First-principles data

IrMoTi3 (space group I4mm), (1 0 5) surface by r2SCAN meta-GGA → surface energy γ 2.3 J/m2
Pd2NiAgO6 (space group Cmmm), (0 2 1) surface by r2SCAN meta-GGA → surface energy γ 1.1 J/m2
Cd2GeS4 (space group I-42m), (3 0 1) surface by r2SCAN meta-GGA → surface energy γ 0.4 J/m2
Fe4Zr3Si4 (space group Immm), (1 1 4) surface by r²SCAN+rVV10 → surface energy γ 2.4 J/m2
Ce5Ge3C (space group P63/mcm), (10-10) surface by r2SCAN meta-GGA → surface energy γ 1.0 J/m2
Li2CuGe2 (space group R-3m), (01-15) surface by r2SCAN meta-GGA → surface energy γ 0.4 J/m2
CaPtAl3 (space group I4mm), (112) surface by r2SCAN meta-GGA → surface energy γ 1.1 J/m2
Zn2Sn2AsP3 (space group C2), (310) surface by r2SCAN meta-GGA (remark: may be polar) → surface energy γ 0.9 J/m2
RbGe3As3 (space group Pnma), (0 0 1) surface by r2SCAN meta-GGA → surface energy γ 0.3 J/m2
VCa16Si7O32 (space group P1), (1 0 0) surface by r2SCAN meta-GGA → surface energy γ 1.0 J/m2
ZrSc3O (space group Cm), (1 1 0) surface by r2SCAN meta-GGA → surface energy γ 1.5 J/m2
Ti3PdO (space group I4/mcm), (301) surface by r2SCAN meta-GGA → surface energy γ 2.0 J/m2
AlEr2 (space group Pnma), (1 0 0) surface by r2SCAN meta-GGA → surface energy γ 1.3 J/m2
LiBiSiO4 (space group Pna21), (100) surface by r2SCAN meta-GGA → surface energy γ 0.6 J/m2
Ga5Ta6 (space group P63/mmc), (10-11) surface by r2SCAN meta-GGA → surface energy γ 2.1 J/m2
RuB (space group P-6m2), (30-31) surface by r²SCAN+rVV10 → surface energy γ 3.5 J/m2
Ga3SbTe3 (space group Cm), (3 1 0) surface by r²SCAN+rVV10 → surface energy γ 0.5 J/m2
RuSi15B8P8 (space group C2), (0 0 1) surface by r2SCAN meta-GGA → surface energy γ 1.7 J/m2
AlLuO3 (space group P63cm), (10-10) surface by r2SCAN meta-GGA → surface energy γ 1.2 J/m2
ZnCa11Sr4O16 (space group I4/mmm), (1 0 0) surface by r2SCAN meta-GGA → surface energy γ 0.6 J/m2
Ru16AuSi15 (space group Fm-3m), (100) surface by r2SCAN meta-GGA → surface energy γ 1.9 J/m2
CuAg7La8O16 (space group P-1), (2 1 0) surface by r2SCAN meta-GGA → surface energy γ 0.6 J/m2
MgSnP2 (space group I-42d), (103) surface by r²SCAN+rVV10 → surface energy γ 1.0 J/m2
SnGeO4 (space group I41md), (3 2 1) surface by r2SCAN meta-GGA → surface energy γ 1.3 J/m2
AlZn2CuSe4 (space group I-42m), (1 0 1) surface by r²SCAN+rVV10 → surface energy γ 0.7 J/m2
Cu11Sb3 (space group Amm2), (0 1 0) surface by r2SCAN meta-GGA → surface energy γ 0.8 J/m2
Ho3ONSe2 (space group C2/m), (3 0 -1) surface by r2SCAN meta-GGA → surface energy γ 0.7 J/m2
AlFe5Mn2 (space group R-3m), (10-11) surface by r2SCAN meta-GGA → surface energy γ 2.1 J/m2
Nb14S5 (space group Pnma), (103) surface by r²SCAN+rVV10 → surface energy γ 2.0 J/m2
Ti4GeN2 (space group Cmcm), (130) surface by r2SCAN meta-GGA → surface energy γ 1.6 J/m2
LiThCu4 (space group F-43m), (211) surface by r2SCAN meta-GGA → surface energy γ 1.4 J/m2
ErIrSn (space group P-62m), (11-21) surface by r2SCAN meta-GGA → surface energy γ 1.3 J/m2